Calculated properties

DD-PBE0 on HSE06 geometries predicts that the Sc_Zr–Nb_Zr complex in m-zirconia (charge +1, spin 1/2, about C1 symmetry) (remark: a lower, rearranged state exists) has a net spin magnetization summed over all Nb sites of 0.00 electrons, a net spin magnetization summed over all O sites of 1.04 electrons, a net spin magnetization summed over all Sc sites of -0.01 electrons and a net spin magnetization summed over all Zr sites of -0.03 electrons.